DFT results

Compound & Symmetry & Functional & Result \\
\hline
AcSiS$_{3}$ (1 0 -2) & P2$_{1}$/c & DFT (r2SCAN) & surface energy 0.4 J/m² \\
AlSe & R3m & r2SCAN+rVV10 & magnetic moment per atom 0.0 μB per atom \\
Hf4ZnN2 & Cmcm & DFT (r2SCAN) & r2SCAN plasma frequency 3.61 eV; ρ(300 K) for 8 nm × 8 nm wire from r2SCAN 26.5 μΩ·cm; ρ$_{ph}$(77 K) from Ziman's formula with r2SCAN 3.97 μΩ·cm; Drude relaxation time at 300 K 13.8 fs; temperature coefficient of the phonon-limited resistivity at 300 K in r2SCAN 0.389 % per K; resistivity anisotropy ρ$_{max}$/ρ$_{min}$ (r2SCAN) 2.15 \\
Cr3AlC2 & P-6m2 & DFT (r2SCAN) & maximum on-site magnetic moment 1.85 Bohr magnetons; magnetization 1.01 T; abs(P(E$_{F}$)) 66 %; E(lowest non-FM order) − E(FM) 16 meV per magnetic atom \\
FeRh2Se4 & C2/m & DFT (r2SCAN) & phonon mean free path at 50% cumulative lattice thermal conductivity at 300 K (BTE, r2SCAN) 12.9 nm; four-phonon contribution to the total scattering rate of heat-carrying phonons at 300 K (BTE, r2SCAN) 9.7 % \\
Pb$_{2}$B$_{2}$O$_{5}$ (0 0 1) & P1 & r2SCAN+rVV10 & surface energy 0.8 J/m² \\
CoGe$_{2}$ & Cmce & DFT (r2SCAN) & ρ(300 K) for 8 nm × 8 nm wire (r2SCAN, SOC-corrected where applicable) 31.2 μΩ·cm; Drude momentum relaxation time of electrons at 300 K in r2SCAN, with any spin-orbit coupling correction included 20.4 fs; electrical resistivity due to phonon scattering at 77 K in the Ziman approximation, using r2SCAN with any correction for spin-orbit interaction 2.40 μΩ·cm; r²SCAN intraband plasma frequency with spin-orbit coupling correction, if any 3.64 eV; phonon-limited TCR at 300 K (r2SCAN, including any SOC correction) 0.372 % per K; resistivity anisotropy ρ$_{max}$/ρ$_{min}$ (r2SCAN, with any spin-orbit correction) 7.31 \\
Ti$_{3}$Fe$_{5}$P$_{4}$ & Pm & DFT (r2SCAN) & ΔH$_{f}$ -0.8 eV/atom \\